DFT results

α-quartz GeO2 in P3121, P on Ge's site next to Y on Ge's site, charge +1, spin 1/2, about C1 symmetry, nucleus: Ge with 4 O at 1.74 Å, 3.68 Å from the atom with the most spin
functional: PBEsol on HSE06 geometries
remark: a lower, rearranged state exists
germanium-73 quadrupole coupling constant (QCC): 10.0 MHz
∫(ρ↑ − ρ↓) dV over the atom's Voronoi cell: 0.000 electrons